First-principles data

ZnO, Sn-Ag pair (Sn_Zn–Ag_Zn), charge +2, spin 1/2, about C1 symmetry, nucleus: Ag with 4 O at 2.03 to 2.51 Å, part of the defect and with the most spin | PBEsol on HSE06 geometries (remark: transition-metal guests' couplings missed their lab check; the orbital term is left out, and may be large) | isotropic ¹⁰⁷Ag hyperfine coupling a 9.98 MHz | axial ¹⁰⁷Ag hyperfine coupling b (A∥ = a + 2b) 19.5 MHz